{"formula": "C12H16Br2MnN8", "sg": "C2/c", "xc": "r2SCAN+rVV10", "volume [Å³/atom]": 10.6}
{"formula": "K2BiScSe4 (potassium bismuth scandium selenide)", "sg": "P2/m", "xc": "r2SCAN+rVV10", "electron density of states mass [m_e]": 1.8, "effective density of conduction states at 300 K [per cm³]": 6e+19, "distance to the next conduction band [eV]": 0.09, "hole mass [m_e]": 0.91, "hole density of states mass [m_e]": 1.3, "effective density of valence states at 300 K [per cm³]": 3.6e+19}
{"formula": "intermetallic NiIrCuGa", "sg": "Pmmm", "xc": "r2SCAN", "permittivity at 633 nm (ε1)": -4.8, "permittivity at 633 nm (ε2)": 19}
{"formula": "HoCr4Al8", "sg": "I4/mmm", "xc": "r2SCAN", "remark": "4f moments left out", "log moment slope with log volume": 1.01, "hydrostatic bulk modulus [GPa]": 97.7}
{"formula": "Ni2PdPtSi2 (nickel palladium platinum silicide)", "sg": "P4mm", "xc": "r2SCAN", "elastic constant (C11) [GPa]": 275, "elastic constant (C12) [GPa]": 185, "elastic constant (C13) [GPa]": 165, "elastic constant (C33) [GPa]": 384, "elastic constant (C44) [GPa]": 79.0, "elastic constant (C66) [GPa]": 105}
{"formula": "intermetallic HfTaAl6", "sg": "P4/mmm", "xc": "r2SCAN", "mean Bader basin volume (Hf) [Å³]": 16.9, "mean Bader basin volume (Ta) [Å³]": 23.6, "mean Bader basin volume (Al) [Å³]": 15.0}
{"formula": "intermetallic CaPd4Au8", "sg": "I4/mmm", "xc": "r2SCAN", "elastic constant (C11) [GPa]": 210, "elastic constant (C12) [GPa]": 84.7, "elastic constant (C13) [GPa]": 105, "elastic constant (C33) [GPa]": 144, "elastic constant (C44) [GPa]": 37.9, "elastic constant (C66) [GPa]": 14.7}
{"formula": "MgMnGaO4", "sg": "P4122", "xc": "r2SCAN+U", "volume [Å³/atom]": 10.6}
{"formula": "Zr4Nb2In3C3 (zirconium niobium indium carbide)", "sg": "C2/c", "xc": "r2SCAN", "plasma frequency [eV]": 2.24, "rms Fermi velocity [×10⁵ m/s]": 2.75, "resistivity times mean free path [×10⁻¹⁶ Ω m²]": 31.0, "lowest plasma frequency [eV]": 1.82, "highest plasma frequency [eV]": 2.51, "resistivity times mean free path along best axis [×10⁻¹⁶ Ω m²]": 26.3}
{"formula": "BaMn2Fe4O11 (barium manganese iron oxide)", "sg": "Cc", "xc": "r2SCAN+U", "elastic constant (C46) [GPa]": -1.9}
{"formula": "yttrium(III) selenate (Y2(SeO4)3)", "sg": "R-3c", "xc": "r2SCAN", "distance to the next valence band [eV]": 0.00}
{"formula": "BaLaMnO4 (barium lanthanum manganese oxide)", "sg": "I4mm", "xc": "r2SCAN+U", "volume [Å³/atom]": 14.4}
{"formula": "TiTa6Mo2", "sg": "C2/m", "xc": "r2SCAN", "mean Bader basin volume (Ti) [Å³]": 11.2, "mean Bader basin volume (Ta) [Å³]": 17.8, "mean Bader basin volume (Mo) [Å³]": 19.2}
{"formula": "intermetallic MgZn2Ga2", "sg": "I4/mmm", "xc": "r2SCAN", "quadrupole coupling size (Zn) [MHz]": 16.8, "highest NQR line (Zn) [MHz]": 5.05, "field gradient Vzz (Ga) [×10²¹ V/m²]": -1.70, "field gradient's asymmetry (Ga)": 0.00, "quadrupole coupling size (Ga) [MHz]": 7.04, "highest NQR line (Ga) [MHz]": 3.52}
{"formula": "intermetallic TiPt7", "sg": "I4/mmm", "xc": "r2SCAN", "interband ε2 (3 eV)": 19, "interband ε2 (5 eV)": 5.9}
{"formula": "intermetallic MoFe", "sg": "R-3m", "xc": "r2SCAN", "states at the Fermi level per eV per atom of its element (Mo 4d)": 0.91, "states at the Fermi level per eV per atom of its element (Fe 3d)": 0.82}